[r2SCAN meta-GGA] β-N₄Si₃ (P6₃/m, No. 176), titanium–boron complex (Ti_Si–B_Si), charge -1, Cs symmetry, local vibrational mode: the highest of 3, mostly of atoms other than the defect's B, in a phonon gap (remark: its lab check passed, but had no case like this): isotope shift of the harmonic wavenumber (¹⁰B in place of ¹¹B at the defect's B) = 1.7 cm-1, isotope shift of the harmonic wavenumber (¹⁵N in place of ¹⁴N at an N 1.67 Å from the defect's B) = -8.6 cm-1
[r2SCAN+rVV10] (101) surface of α-cristobalite SiO₂ with 4.9 Q³ silanols/nm², gain peak (mostly the O-H stretch of weakly hydrogen-bonded OH bonded to Si; the higher in wavenumber of 2 such) in the infrared difference spectrum (after less before, reacting groups only, field normal to the surface, 20 cm-1 line width) of the step Hf-O-H* + ZrCl4 → Hf-O-ZrCl3* + HCl (earlier: HfCl4 binds at O-H and loses Cl as HCl, then H2O replaces the grafted group's Cl with OH, releasing HCl (three times)), 1.6 nm² cell (remark: not checked against measurements; the product may have lower forms): infrared intensity gained (per cell, as that of one line of the same height) = 140 km/mol
[DFT (PBEsol)] (101) twin grain boundary in MnP-type NiSi decorated with interstitial C atoms, 0.99 solute atoms per nm² (remark: not checked against measurements; a lower structure may exist): segregation energy from the same sort of site in bulk NiSi (negative if bound) (most stable site) = -1.45 eV
[PBEsol on HSE06 geometries] nitrided SiO2 on Si(001), Si dangling bond (backed by three Si, a centre of the Pb family) (charge 0; spin moment 1 μB; 1.0 Å into the Si from the interface; nearest its centre are Si at 0.0 Å, Si at 2.3 Å and Si at 2.4 Å) in a stack (remark: atoms' shifts narrowly missed their lab check; one small model of the interface): initial-state Si 2p binding-energy shift caused by the defect (one atom 0.0 Å from the defect's centre) = 0.25 eV, initial-state Si 2p binding-energy shift caused by the defect (one atom 2.3 Å from the defect's centre) = 0.06 eV, initial-state Si 2p binding-energy shift caused by the defect (mean over 2 atoms 2.4 Å from the defect's centre) = 0.05 eV, initial-state O 1s binding-energy shift caused by the defect (one atom 3.2 Å from the defect's centre) = 0.05 eV, initial-state O 1s binding-energy shift caused by the defect (one atom 3.3 Å from the defect's centre) = 0.03 eV, initial-state N 1s binding-energy shift caused by the defect (one atom 3.4 Å from the defect's centre) = 0.01 eV
[r2SCAN meta-GGA] B₂Ti (P6/mmm, No. 191), migration of the hydrogen interstitial, at the highest saddle for diffusion within the (001) plane, H next to 2 B and 2 Ti (remark: rough, from a coarse k-mesh): relaxation volume = 2.6 Å³
[r2SCAN+rVV10//rev-vdW-DF2] elementary step CF₂C(O)CC(CF₃)O* + * → CF₃C(O)CC(CF)O* + F* on Cu(111) (remark: not checked against measurements): reaction energy (each species adsorbed separately) = -0.21 eV
[r2SCAN on r2SCAN+rVV10 geometries] fully oxygen-covered TiN(111), with the O adatoms extending the N sublattice and a third of them carrying H, O atom (bonded to C, and to Ti of the surface; accepting an H bond from O) of intact adsorbed hexafluoroacetylacetone (enol), coverage 1.08 per nm² (remark: an idealized termination; a bond of the surface opens): Bader charge of O (ground state) = -1.10 e, Bader charge of O (with the core hole, counting its charge) = -0.69 e, adsorbate's gain of Bader electrons with the core hole (which overstates the charge transfer) = 0.54
[rev-vdW-DF2] surface reaction Al(CH₃CH(CH₃)O)(C₂H₅)(ads) → Al(C₂H₅)(ads) + CH₃CH(CH₃)O(ads) on the Al termination of Al₃Ti(110) (remark: this method puts whole depositions too far uphill): reaction energy (each species adsorbed separately) = 0.39 eV
[rev-vdW-DF2] reaction HCOOH* → HCO* + OH* on Ru(0001) precovered with 1.9 (EtCp) per nm², 1.59 nm² cell (remark: this method missed its lab check on clean surfaces' barriers; an adsorbed state may be short-lived): reverse activation barrier from the separately adsorbed products = 0.61 eV
[PBE0-D3(BJ) on r2SCAN+rVV10 geometries] non-crystalline Si₂N₂O, reaction Si-O + HBr → Si-Br + H-O of one molecule with one Si-O bond, at one 1.62 Å bond picked for a low transition state, with the attacked Si bonded to 2 O and 2 N, and the leaving O to 2 Si at an angle of 120° to the bond (remark: a learned potential made the glass; the attacked bond doesn't fully break): calculated gap of the cell at Γ (in the product) = 4.88 eV
[rev-vdW-DF2] SiH2I adsorbed on Si-terminated TiSi(210) (axes b < c < a) (remark: some starts fell apart, so it may be short-lived): shortest bond from adsorbate Si to surface Ti = 2.50 Å, shortest bond from adsorbate Si to surface Si = 2.70 Å, shortest bond from adsorbate H to surface Ti = 1.98 Å, shortest bond from adsorbate I to surface Ti = 2.86 Å, longest Si-H bond length within the adsorbate = 1.60 Å, Si-I bond length within the adsorbate = 2.79 Å
[r2SCAN+rVV10] Ca single atom on defective free-standing 1H-MoS₂ monolayer with one missing Mo atom (remark: not checked against measurements; a trap on the path costs more to leave; assumes that the spin changes freely; leaving the opening costs more): barrier to pass through the sheet from where it lands = 0.50 eV
[ωB97M-V/SMD//B3LYP-D4] aqueous-phase reaction of OH⁻ with SiF₃-Si(SiH₃)₃ (Si cluster model) that breaks the Si-Si bond, 3 further explicit waters, etchant at 1 mol/L, associative path (remark: this method missed its lab check; in ωB97M-V/SMD it lies below a neighboring minimum, so is no barrier from that side): Gibbs energy of the third transition state relative to the separated reactants (H transfer, 25 °C) = -48.0 kJ/mol
[r2SCAN (VASP)] Ge (Fd-3m, No. 227), Ge-site In at the (111) ESF, charge -1 (remark: not checked against measurements): segregation energy (on the site nearest the fault plane, negative if bound) = 0.004 eV, segregation energy (on the lowest site near the fault, negative if bound) = -0.026 eV
[PBEsol (partly with r2SCAN force constants) + T-matrix and Boltzmann transport] diamond cubic Si (Fd-3m, No. 227), substitutional fluorine dopant (F_Si), charge +1, F relaxed off the site, no free-carrier scattering (remark: the same calculation in r2SCAN missed its lab check on dopants that give free carriers; from a small supercell, whose images affect the defect strongly; rough, as an atom is too loosely held to be harmonic): lattice thermal conductivity at 300 K (1e17 defects/cm³) = 129 W/(m K), lattice thermal conductivity at 300 K (1e18 defects/cm³) = 117 W/(m K), lattice thermal conductivity at 300 K (1e19 defects/cm³) = 81.7 W/(m K), lattice thermal conductivity at 300 K (1e20 defects/cm³) = 36.6 W/(m K)
[harmonic transition-state theory on RPBE//rev-vdW-DF2] PH₃* → PH₂* + H* on Al/Ir-terminated IrAl(110): log10 of the forward rate constant in s⁻¹ (200 °C) = 8.1, log10 of the forward rate constant in s⁻¹ (300 °C) = 8.8, log10 of the forward rate constant in s⁻¹ (400 °C) = 9.3, log10 of the backward rate constant in s⁻¹ (300 °C, per site at unit coverages) = 2.3, log10 of the reaction probability per collision from the gas (300 °C) = 0.0
[ωB97M-V without VV10//ωB97X-D3(BJ)] gaseous MoH2F4, name: tetrafluorodihydridomolybdenum: dipole moment = 1.32 D
[HISS] an O vacancy near the interface of amorphous HfO2 on amorphous In3GaZn2O8, 2.9 Å into the amorphous In3GaZn2O8 from interface 1 (remark: one site in one model; shallow levels aren't counted; includes a wider rearrangement of the stack; a lower structure may be missing): stable charge with the Fermi level at the VBM of amorphous In3GaZn2O8 = 2 e, stable charge with the Fermi level at the CBM of amorphous In3GaZn2O8 = 0.00 e
[scalar-relativistic PBE0] isolated system of two neutral arsenic atoms, lowest electronic state found, relative to the separate atoms (remark: not checked against measurements): interaction energy (2 Å apart) = -3.584 eV
[PBEsol on HSE06 geometries] 4H-CSi, vacancy–phosphorus complex (v_C–P_C), 4H polytype, charge +2, spin 1/2, on the quasi-cubic site of C and the quasi-cubic site of C, about C1 symmetry: net spin on all the C atoms = 0.33 electrons, net spin on all the P atoms = 0.01 electrons, net spin on all the Si atoms = 0.66 electrons
[HSE06 on r2SCAN geometries] amorphous In-Ga-Zn oxide (In:Ga:Zn = 3:1:2), In atom (bonded to 6 O; 3.71 Å from the defect) at interstitial H (charge -1; as a hydroxyl; nearest metals Ga at 2.3 Å, In at 2.7 Å, In at 2.7 Å, Zn at 3.1 Å and In at 3.2 Å) (remark: such values missed their lab check, which had only other elements; a learned potential made the glass; metals trap two of the electrons, and in HSE06 such forms are almost never as stable as charge +1; includes a lasting rearrangement of the glass): quadrupole coupling C_Q of ¹¹⁵In = -81 MHz
[r2SCAN-D4//ωB97X-D3(BJ)] gas-phase ion-pair formation e⁻ + GaCl(NEt2) → GaCl⁻ + NEt2⁺ (rearranged) + e⁻ (remark: not checked against measurements): thermochemical threshold energy at 0 K = 5.77 eV
[HSE06 hybrid DFT] zinc-blende GaAs (F-43m), vacancy of Ga, charge -2, spin 1/2, about C3v symmetry, nucleus: Ga with 4 As at 2.43 to 2.48 Å, 4.61 Å from the atom with the most spin, mean of 6 alike (remark: sensitive to the k-mesh): net spin on the atom (in its Voronoi cell) = 0.000 electrons
[optB88-vdW//rev-vdW-DF2] carbon-depositing step CCC* → C2* + C* on the (111) face of rhodium (remark: not checked against measurements): reaction energy (each species adsorbed separately) = -0.19 eV